First-principles data

We ran DFT-PBEsol on a neutral Ti-site vacancy (V_Ti) in OsPTi in No. 157 (27-atom simulation cell, with respect to the elemental phases) and found that its formation energy is 2.20 eV. We ran PBEsol+D3(BJ) on Br5Cd3Cl in No. 8 (remark: doubtful: it includes the strain energy of another functional's geometry) and found that its formation energy is -1.10 eV/atom. We ran PBE+D3(BJ) on a 2D sheet of Mo2NbS6 in No. 8 (1-layer-thick film) and found that its work function is 5.97 eV. We ran PET-OMat-S (machine-learned potential) on Zn substituting for Co (Zn_Co) in CoMnTe in No. 216 (1 in every 8 substituted) and found that its substitution energy is 1.69 eV. We ran HSE06@PBE on the (110) face of ordered Si1.5Ge0.5C in No. 20 (film thickness 9.1 Å) and found that its ionization potential is 4.94 eV. We ran MACE-MPA-0 (machine-learned potential) on BiGaO3 in No. 161 and found that its volume is 12.6 Å³/atom. We ran DFT-PBE on Pd substituting for Co (Pd_Co) in Al2CoNi in No. 225 (1 in every 8 substituted) and found that its density of states within about 0.4 eV of the Fermi level is 0.543 states/eV per atom, its spin polarisation near the Fermi level is -12.27 %, its net spin moment of the cell is 5.287 μB and its largest spin moment on one atom is 0.632 μB. We ran GLLB-SC on a 2D sheet of ordered Sn0.5Ge0.5Bi2Te4 in No. 12 (1-layer-thick film) and found that its electron effective mass is 0.12 m_e.